Computed values

[r2SCAN + T-matrix and Boltzmann transport] 3C-SiC, Mn atom occupying a C lattice site, charge +1, 2 unpaired electrons, Mn relaxed off the site, like an interstitial beside a vacancy, no free-carrier scattering, 1e20 defects/cm³ (remark: this method missed its lab check on dopants that give free carriers; the defect's scattering is probably a little low; leaves out scattering by the defect's spin or reorientation; may not be converged in the phonon mesh): lattice thermal conductivity at 300 K with a boundary scattering length of 20 nm = 26.3 W/m·K, lattice thermal conductivity at 300 K with a boundary scattering length of 100 nm = 50.6 W/m·K, lattice thermal conductivity at 300 K with a boundary scattering length of 1000 nm = 80.8 W/m·K